a mean-field microkinetic model on RPBE//rev-vdW-DF2 (worse than guessing on published processes) predicts that thermal atomic layer deposition of rhodium on Rh(111) from (1,3-butadiene)(cyclopentadienyl)rhodium with O$_3$ as the first co-reactant and H$_2$ as the second (doses: 10 Pa for 2 s then 100 Pa for 10 s then 100 Pa for 10 s, with 5 s purges) (remark: this model missed its lab check; the precursor already loosens a ligand as it lands; the model has no sink for the precursor's carbon, so any that stays limits growth; no sign that the precursor is stable) has an atomic layer deposition window, upper temperature (scanned 50–400 °C) of 400 °C.
a mean-field microkinetic model on r2SCAN+rVV10//rev-vdW-DF2 (worse than guessing on published processes) predicts that the Ru(DMPD)2/O$_3$ thermal ALD process for Ru on Ru(0001) (doses: 10 Pa for 2 s then 100 Pa for 10 s, with 5 s purges, dmpd: 2,4-dimethylpentadienyl) (remark: this model missed its lab check; the model has no sink for the precursor's carbon, so any that stays limits growth; no sign that the precursor is stable) has an atomic layer deposition window, upper temperature (scanned 50–400 °C) of 400 °C.